DFT results

## electron-induced heterolytic dissociation BH(CO) → BH⁻ + CO⁺ in the gas phase
r2SCAN-D4//ωB97X-D3(BJ) results
remark: not checked against measurements
thermochemical threshold at 0 K: 16.15 eV

## amorphous In-Ga-Zn oxide (In:Ga:Zn = 5:1:6), O atom (neighbours In at 2.14 Å (which has 5 O), In at 2.14 Å (5 O), In at 2.20 Å (5 O), Zn at 2.33 Å (4 O); 2.58 Å from the defect) at an O vacancy holding two H (charge 0; as two H on metals; the missing O was bonded to 3 In; nearest metals In at 2.0 Å, In at 2.4 Å, In at 2.5 Å, In at 2.6 Å and In at 3.1 Å)
LAK ΔSCF on r2SCAN geometries results
remark: not checked against measurements; a learned potential made the glass; includes a lasting rearrangement of the glass
O 1s BE shift vs. mean O BE of the defect-free film: 0.03 eV

## short-circuited W(001)/Hf0.5Zr0.5O2(001)/W(001) capacitor with the film in the ferroelectric Pca2_1 phase, tFE = 8 cation layers, cation-ordered, W (bcc) strained to the FE, abrupt interfaces, single domain, P referenced to Fm-3m fluorite
HSE06 band edges on the r2SCAN+rVV10 line-up results
remark: this method missed its lab check; the electrode is strained by up to 5.2%
n-type Schottky barrier with polarisation pointing away from the interface: 1.84 eV
electron injection barrier at the electrode to which the polarization points: 2.04 eV
hole barrier Φh at the interface with negative bound polarization charge: 3.92 eV
hole Schottky barrier height with polarization pointing toward the interface: 3.72 eV

## organosilicate glass (SiCOH) with two methyl groups to three Si (modelled as Si27C18O45H54), reaction Si-O + CH3OH → Si-OCH3 + H-O of one molecule with one Si-O bond, mean over 3 typical bonds
rev-vdW-DF2 on r2SCAN+rVV10 geometries results
remark: barely checked against measurements; the glass is a bond-switching model; probably about 0.2 eV too low, to judge by coupled cluster on molecules
ETS (vs. free gas + empty glass): 1.28 eV
E_act with respect to the molecule's most favorable state next to the bond: 1.72 eV

## amorphous In-Ga-Zn oxide (In:Ga:Zn = 1:4:1), O atom (bonded to 1 In and 3 Ga; to 1 In and 2 Ga without the defect; 3.03 Å from the defect) at an O vacancy holding one H (charge -1; as H on metal; the missing O was bonded to 3 Ga; nearest metals Ga at 1.8 Å, Ga at 2.2 Å, Ga at 2.4 Å, Ga at 2.8 Å and Zn at 3.2 Å)
LAK on r2SCAN geometries results
remark: such values missed their lab check; a learned potential made the glass; it may ionize in a larger cell; metals trap two of the electrons, and in HSE06 such forms are almost never as stable as charge +1
nuclear quadrupole coupling constant C_Q of ¹⁷O: 4.95 MHz

## gas-phase reaction SeMe(NMe2) → SeMe + NMe2
ωB97M(2)//PBE0-D3(BJ) results
remark: not checked against measurements
BDE_298: 210.4 kJ mol⁻¹

## polar orthorhombic (Pca21) HfO2 with Ce on 12.5% of the cation sites, stress-free, one quasi-random Hf28Ce4O64 cell, single domain, axis 1 the long one and 3 along the polarization as counted from fluorite
PBEsol results
remark: not checked against measurements
piezoelectric tensor component d33: -2.6 pm/V
piezoelectric tensor component d31: -2.3 pm/V
piezoelectric tensor component d32: -1.6 pm/V
piezoelectric tensor component d15: -1.9 pm/V
piezoelectric tensor component d24: 8.1 pm/V
film piezoelectric modulus d33,f under substrate clamping, along c: -3.93 pm/V

## SiC (P6_3mc, No. 186), substitutional S on the Si site at the (4,4) quadruple Shockley stacking fault on the (0001) plane, polytype 4H, Zhdanov sequence running towards the Si face, q = 0, referenced to its cubic (k) site in the bulk
HSE06 on r2SCAN geometries (VASP) results
remark: not checked against measurements; a lower structure may be missing
site energy at 0.9 Å from the fault center toward the anion face (hexagonal stacking): 0.017 eV
site energy at 1.6 Å from the fault center toward the cation face (cubic stacking): -0.039 eV
segregation energy E_seg (negative if favorable) in locally cubic stacking, 3.5 Å from the fault center on the anion-face side: -0.085 eV

## Si(001)-(2×1)-Cl surface, reaction Ge (second layer) + Si (top layer) → Ge (top layer) + Si (second layer) (direct exchange between the top two layers; the two bonded atoms swap places directly, with no adatom or vacancy to help), 2.36 nm² slab cell
r2SCAN+rVV10 results
remark: not checked against measurements
activation energy barrier (Ea): 3.58 eV
ΔE‡_rev: 3.23 eV

## missing silicon atom near the interface of pseudomorphic Si0.75Ge0.25 on Si(001), 2.1 Å into the Si0.75Ge0.25 from interface 1, site bonded to 4 Si
TASK results
remark: one site in one model; one charge is only metastable; a nearby site is lower; a lower state of another sort isn't counted; the same calculation in HSE06 missed its lab check
+2/+1 trap level above the Si0.75Ge0.25 valence band edge: -0.35 eV
+1/0 trap level above the Si0.75Ge0.25 valence band edge: -0.34 eV

## reaction Ir(cyclo[CH2CHCHCHCHCH])(MeCp)* → Ir(MeCp)* + cyclo[CH2CHCHCHCHCH]* on Ir(211)
r2SCAN+rVV10//rev-vdW-DF2 results
remark: this method puts whole depositions too far uphill; a pose with a barely broken bond is lower
energy change of the surface reaction, each species adsorbed on its own: -0.79 eV

## amorphous indium-gallium oxide (1:5 In:Ga), O atom (bonded to 1 In and 2 Ga at 1.85 to 2.13 Å) (the highest in coupling of 3 such), pristine structure from quench run 2
LAK on r2SCAN geometries results
remark: such values missed their lab check; a learned potential made the glass
nuclear quadrupole coupling constant C_Q of ¹⁷O: 5.49 MHz

## Zr5Al3C (P6_3/mcm, No. 193), relaxed using the r2SCAN functional
r2SCAN + SOC + Boltzmann transport with a constant mean free path results
remark: the same calculation in r2SCAN missed its lab check; so anisotropic that a polycrystal's value can lie far from the mean
ordinary low-field Hall coefficient RH for B ∥ a at 295 K (negative for electrons): -4.07 ×10⁻¹⁰ m³/C
low-field ordinary Hall coefficient RH at 295 K for B ∥ c: 14.7 ×10⁻¹⁰ m³/C
directionally averaged low-field Hall coefficient R0 at T = 295 K: 2.18 ×10⁻¹⁰ m³/C

## gas-phase reaction Ti(CH3)2Cp2 → Ti(CH3)2Cp + Cp
optB88-vdW//PBE0-D3(BJ) results
remark: not checked against measurements
ΔH_rxn at 298 K: 334.9 kJ mol⁻¹

## InGaZnO4 (amorphous, low density, 4.75 g/cm³), O atom (bonded to 3 In and 1 Zn; 2.79 Å from the defect) at interstitial H (charge -1; as H on metal; nearest metals Ga at 1.7 Å, In at 2.0 Å, In at 2.4 Å, In at 3.2 Å and Ga at 3.4 Å)
r2SCAN results
remark: such values missed their lab check; a learned potential made the glass; usually not the lowest form at this charge
nuclear quadrupole coupling constant C_Q of ¹⁷O: 1.38 MHz
η (EFG): 0.20

## rutile TiO2 with 2 Mg for Ti and 4 Ta for Ti in 12 formula units, lowest arrangement found, stress-free, space group Cmmm
HSE06 on r2SCAN+rVV10 geometries results
remark: not checked against measurements
theoretical energy band gap: 3.78 eV